r²SCAN with semicore states predicts that a Ga atom (bonded to 5 O at 1.81 to 2.12 Å) in amorphous InGaZnO₄ generated with a cooling rate of 270 K/ps (sample 5, generated by quenching, no defect introduced) (remark: such values missed their lab check; a learned potential made the glass) has a ⁷¹Ga quadrupolar coupling constant C_Q of -24.1 MHz.